Calculated properties

La3Mg3Pt2Au (P-62m, hexagonal) was studied in r2SCAN, where its color coordinate L* equals 82, its color coordinate a* equals -3, its b* value equals 13 and its CIE 1976 a,b chroma equals 14.
Within r2SCAN, Ti2WC3 (C2/m, monoclinic) is found to have a reflectance at a wavelength of 450 nm of 39 %, a reflectance at a wavelength of 550 nm of 37 %, a reflectance at a wavelength of 633 nm of 38 % and a reflectance at a wavelength of 650 nm of 39 %.